{"compound": "hydroxylated monoclinic HfO2(-111), with 2.3 terminal OH and 2.3 bridging OH per nm²", "system": "surface Hf atom (bonded to 6 O, and to N of the adsorbate; 1.6 Å below the adsorbate-free surface's top heavy atom) beside the adsorbed product of the step (O)2Hf(NMe2)2* + H2O → (O)2Hf(NMe2)(OH)* + HNMe2 (earlier: Hf(NMe2)4 binds at O-H and loses NMe2 as HNMe2, then the grafted group loses NMe2 as HNMe2 to another O-H), coverage 0.76 per nm²", "method": "HSE06 ΔSCF on r²SCAN+rVV10 geometries", "remark": "its lab check passed, but had no case like this; its calibration, in a metal, may not carry over; the product may have lower forms; less sure for a transition metal in a compound", "Hf 4f7/2 binding energy (referenced to the vacuum level of the adsorbate-free surface, calibrated to one measured line) [eV]": 21.40}
{"compound": "α-cristobalite SiO2(101) with 2.4 OSiMe3 and 2.4 OH per nm²", "system": "Hf atom (bonded to 4 F, and to O of the surface) of intact adsorbed HfF4, coverage 0.61 per nm²", "method": "r²SCAN ΔSCF on r²SCAN+rVV10 geometries", "remark": "its lab check passed, but had no case like this; one of several forms of this termination; its calibration, in a metal, may not carry over; less sure for a transition metal in a compound", "Hf 4f7/2 binding energy (referenced to the vacuum level of the adsorbate-free surface, calibrated to one measured line) [eV]": 23.04}
{"compound": "AlN(10-10), with one F on each top Al and one H on each top N", "system": "Hf atom (bonded to 4 Cl, and to 2 F of the surface) of intact adsorbed HfCl4, adsorption density 1.08 nm⁻²", "method": "r²SCAN ΔSCF on r²SCAN+rVV10 geometries", "remark": "its lab check passed, but had no case like this; its calibration, in a metal, may not carry over; less sure for a transition metal in a compound", "Hf 4f7/2 binding energy (referenced to the vacuum level of the adsorbate-free surface, calibrated to one measured line) [eV]": 23.10}
{"compound": "bare Si(100) slab with p(2×2) dimer buckling", "system": "Hf atom (bonded to 4 I, and to 2 Si of the surface) of intact adsorbed HfI4, adsorption density 0.85 nm⁻²", "method": "HSE06 ΔSCF on r²SCAN+rVV10 geometries", "remark": "its lab check passed, but had no case like this; its calibration, in a metal, may not carry over; less sure, as electrons probably drifted into a level that the hole pulls down; less sure for a transition metal in a compound", "Hf 4f7/2 binding energy (referenced to the vacuum level of the adsorbate-free surface, calibrated to one measured line) [eV]": 20.94}
{"compound": "(0001)-oriented β-Si3N4 with surface concentrations of 6.0 × 10¹⁴ NH2/cm² and 6.0 × 10¹⁴ NH/cm²", "system": "Hf atom (bonded to 4 O, and to N of the surface) of intact adsorbed Hf(OMe)4, adsorption density 0.67 nm⁻²", "method": "r²SCAN ΔSCF on r²SCAN+rVV10 geometries", "remark": "its lab check passed, but had no case like this; its calibration, in a metal, may not carry over; less sure for a transition metal in a compound", "Hf 4f7/2 binding energy (referenced to the vacuum level of the adsorbate-free surface, calibrated to one measured line) [eV]": 20.19}
{"compound": "4H-SiC(0001), with one OH on each top Si atom", "system": "Hf atom (bonded to 4 F, and to 3 O of the surface) of intact adsorbed HfF4, coverage 1.02 per nm²", "method": "r²SCAN ΔSCF on r²SCAN+rVV10 geometries", "remark": "its lab check passed, but had no case like this; an idealized termination; its calibration, in a metal, may not carry over; less sure for a transition metal in a compound", "Hf 4f7/2 binding energy (referenced to the vacuum level of the adsorbate-free surface, calibrated to one measured line) [eV]": 22.02}